Simulation summary

According to PBEsol, Pd₂Ge (space group P6₃/mmc, No. 194) (pressurized to 10 GPa) has a ΔV/V of -4.805 %.